Computed values

Compound, Space group, Case, Functional, Remark, Result
C, Fd-3m, "substitutional Sb (Sb_C), electrically neutral, paramagnetic with 1 unpaired e⁻", HSE06, "rough, as its electronic state depends on the k-points; the force constants are rough", on-site force constant of Sb along the softest direction 51.0 eV/Å²; intermediate principal on-site spring constant k_mid of antimony 61.5 eV/Å²; on-site force constant of Sb along the stiffest direction 61.5 eV/Å²
zinc-blende BP, F-43m, "Sb on B's site, charge +2", PBEsol, "from a small supercell, whose images affect the defect strongly", on-site IFC of Sb (isotropic) 22.6 eV/Å²
ZnO, -, "Zn-site Sb (Sb_Zn), charge state +1", r²SCAN, -, on-site force constant of Sb along the softest direction 15.7 eV/Å²; intermediate principal on-site spring constant k_mid of antimony 16.4 eV/Å²; on-site force constant of Sb along the stiffest direction 17.4 eV/Å²
α-Al2O3, R-3c, "Sb on Al's site, charge +2", r²SCAN, -, on-site force constant of Sb along the softest direction 43.2 eV/Å²; intermediate principal on-site spring constant k_mid of antimony 48.6 eV/Å²; on-site force constant of Sb along the stiffest direction 48.6 eV/Å²
wurtzite GaN, P63mc, "Sb on Ga's site, charge +2", HSE06, -, on-site force constant of Sb along the softest direction 32.1 eV/Å²; intermediate principal on-site spring constant k_mid of antimony 34.8 eV/Å²; on-site force constant of Sb along the stiffest direction 34.8 eV/Å²
cubic BAs, F-43m, "Sb on B's site, charge +1, 1 unpaired electron", HSE06, "from a small supercell, whose images affect the defect strongly", on-site force constant of Sb along the softest direction 17.8 eV/Å²; intermediate principal on-site spring constant k_mid of antimony 18.8 eV/Å²; on-site force constant of Sb along the stiffest direction 18.8 eV/Å²
AlAs, -, "As-site Sb (Sb_As), zero net charge", r²SCAN, -, on-site IFC of Sb (isotropic) 11.2 eV/Å²
3C-SiC, F-43m, "Si-site Sb (Sb_Si), charge state +1", HSE06, "from a small supercell, whose images affect the defect strongly", on-site IFC of Sb (isotropic) 30.8 eV/Å²
InP, -, "In-site Sb (Sb_In), net charge: +1, unpaired electrons: 1", HSE06, "from a small supercell, whose images affect the defect strongly", on-site force constant of Sb along the softest direction 9.5 eV/Å²; intermediate principal on-site spring constant k_mid of antimony 9.5 eV/Å²; on-site force constant of Sb along the stiffest direction 9.7 eV/Å²